Formula & Symmetry & Case & Theory & Result \\
\hline
Zr9S2 & I41/amd & (001) surface & r2SCAN & surface energy per unit area 1.50 J m-2 \\
Ag3Au(SO4)Te & P2_13 & - & r2SCAN & crystal density 7.40 g/cm^3; E_coh 3.51 eV atom⁻¹ \\